We ran r2SCAN+rVV10 on La$_4$N$_2$Se$_3$ (C2/c, no. 15) (T = 300 K) and found that its cubic force at classical thermal amplitudes (% of harmonic) is 15, its four-phonon scattering as a percentage of all scattering of heat-carrying phonons is 8 and its percent of lattice heat conduction due to interband phonon tunneling is 8.